DFT results

With PBEsol, we obtain for rock salt ZrN (-1.6% biaxial strain in the (111) plane) (remark: without LO-TO splitting) a highest Γ-point phonon frequency of 518 cm⁻¹.

With PBEsol, we obtain for Na₂HgO₂ [I4/mmm] (remark: without LO-TO splitting) a highest Γ-point phonon frequency of 622 cm⁻¹.

Calculations on ScSbSe [P4/nmm] (+1.5% uniaxial strain along [001]) with MACE-MPA-0 (machine-learned potential) (remark: without LO-TO splitting) yield a highest Γ-point phonon frequency of 194 cm⁻¹.

Calculations on Ru2CoAl3 [Cmmm] with PBEsol (remark: without LO-TO splitting) yield a highest Γ-point phonon frequency of 386 cm⁻¹.

Calculations on Cd3Zn2Se2Te3 [Imm2] (+1% biaxial strain in the (010) plane) with PBEsol (remark: without LO-TO splitting) yield a highest Γ-point phonon frequency of 194 cm⁻¹.

Calculations on KAlSnO4 [I-4] with HSE06 (remark: without LO-TO splitting) yield a highest Γ-point phonon frequency of 864 cm⁻¹.

With rVV10, we obtain for Zr₂Sn₂PtS₁₀ [P-3m1] (remark: without LO-TO splitting) a highest Γ-point phonon frequency of 340 cm⁻¹.

Calculations on ordered Hg₀.₃₇₅Zn₀.₆₂₅S₀.₆₂₅Se₀.₃₇₅ [P3m1] with PET-OMAD-S (machine-learned potential) (remark: without LO-TO splitting) yield a highest Γ-point phonon frequency of 321 cm⁻¹.